{"compound": "clean GaN(10-10) surface", "system": "ordered monolayer of the thiol C6HF5S (R-SH → RS* + H*, R = pentafluorophenyl, H* on a surface anion), Γ = 4.06 molecules nm⁻², 2/cell", "method": "rev-vdW-DF2", "remark": "this kind of calculation missed its lab check; such changes were mostly too negative", "work function shift ΔΦ on coating (vacuum-level step, excluding band bending) [eV]": 0.87}
{"compound": "clean NiAl(110) surface", "system": "ordered monolayer of the phosphonic acid C8H19O3P (R-PO(OH)2 → RPO3* + H2, R = octyl), Γ = 4.33 molecules nm⁻², 1/cell", "method": "rev-vdW-DF2", "remark": "this kind of calculation missed its lab check; such changes were mostly too negative", "overlayer-induced change in work function ΔW [eV]": -2.04}
{"compound": "clean Al(111) single-crystal surface", "system": "ordered monolayer of the thiol C7H8S (R-SH → RS* + ½ H2, R = benzyl), Γ = 4.84 molecules nm⁻², 2/cell", "method": "r2SCAN+rVV10 on rev-vdW-DF2 geometries", "remark": "this kind of calculation missed its lab check; such changes were mostly too negative; a thicker slab binds a little more weakly", "overlayer-induced change in work function ΔW [eV]": -0.85}
{"compound": "bare WC(0001), ending in W", "system": "ordered monolayer of the thiol C6H6S (R-SH → RS* + ½ H2, R = phenyl), Γ = 4.55 molecules nm⁻², 2/cell", "method": "optB88-vdW on rev-vdW-DF2 geometries", "remark": "this kind of calculation missed its lab check; such changes were mostly too negative; noisy by about 0.05 eV", "overlayer-induced change in work function ΔW [eV]": -2.13}